Calculated properties

crystal	symmetry	functional	result
Li2CeSe3	Cmmm	r2SCAN+rVV10	mass density 4.39 g/cm3; ΔE vs. competing phases 63 meV atom⁻¹; atomization energy per atom 4.22 eV atom⁻¹
elpasolite Cs2NaYF6	Fm-3m	DFT-r2SCAN	mass density 4.44 g/cm3; ΔE vs. competing phases -29 meV atom⁻¹; atomization energy per atom 4.79 eV atom⁻¹
Na$_3$Cr$_4$O$_{12}$	R3	r2SCAN+U	mass density 3.04 g/cm3; ΔE vs. competing phases 39 meV atom⁻¹
SrAuSi3	I4mm	DFT-PBE	mass density 6.21 g/cm3; ΔE vs. competing phases 16 meV atom⁻¹; atomization energy per atom 4.04 eV atom⁻¹; total density of states (TDOS) at E$_F$ 0.28 per eV per atom